At the DFT-PBEsol level, a neutral Se-site vacancy (site 1 of 2) in Cd3Hg3Se2Te4 in No. 1 (cell size N_atoms = 24) shows a theoretical widest gap near the Fermi level of 0.332 eV and a theoretical gap between filled and empty levels of 0.332 eV.